clean anatase TiO2(101), surface Ti atom (bonded to 5 O, and to Cl of the adsorbate; 0.8 Å below the adsorbate-free surface's top heavy atom) beside intact adsorbed Cl2, coverage 0.86 × 10¹⁴ cm⁻² / r2SCAN+rVV10 / minimum Ti–O bond length: 1.79 angstrom / maximum bond distance r_max(Ti–O): 2.04 angstrom / d(Ti–Cl_ads): 2.84 angstrom